formula & space group & method & remark & result \\
\hline
ordered CdS$_{0.25}$Se$_{0.25}$Te$_{0.5}$ & I$\bar{4}$2m, No. 121 & PET-MAD-S 1.6 (machine-learned potential) & without LO-TO splitting & top optical phonon 240 cm⁻¹ \\
Ag$_{3}$Ga & Pm$\bar{3}$m & GGA-PBEsol & - & lowest optical phonon at the zone centre (negative if imaginary) 92.16 cm⁻¹ \\